| formula | space group | system | method | mean distance from Si to 2 O neighbours (for the defect's Si) [Å] |
|---|---|---|---|---|
| monoclinic HfO2 | P21/c | S on O's site next to Si on Hf's site, charge 0, at a 4-fold site of O, C1 symmetry | RPBE at r2SCAN's lattice | 1.696 |